DFT results

When diffusion of fluorine along the Σ5 (210)[001] symmetrical tilt grain boundary in body-centered cubic tungsten is calculated with RPBE (remark: the same calculation in r2SCAN missed its lab check), the migration barrier of the interstitial F (along [001]) is 0.54 eV and the migration barrier of the interstitial F (along [1-20]) is 2.00 eV.
When F diffusion in bulk hcp Ru is calculated with DFT-r2SCAN (remark: this method missed its lab check), the migration barrier of the interstitial F is 0.55 eV.